Simulation summary

At the r2SCAN level, Pb2GeHgTe4 (Cmmm) shows a density of states within about 0.2 eV of the Fermi level of 0.321 states/eV per atom.
At the PBEsol level, U2BiN2 (I4/mmm) shows a density of states within about 0.2 eV of the Fermi level of 1.648 states/eV per atom, a spin polarisation near the Fermi level of 96.09 % and a largest spin moment on one atom of 1.183 μB.